Within r2SCAN meta-GGA, ordered Sn2.25Si0.75O4 in C222 (ε_biax = +3% in the (001) plane, all other strains zero) is found to have an energy relative to the unstrained cell of 15.15 meV/atom and a mean in-plane stress, positive in tension of 4.941 GPa.